DFT results

VAgS₂ (space group P6̄m2, no. 187) by DFT (r2SCAN) -> electron effective mass 0.40 m_e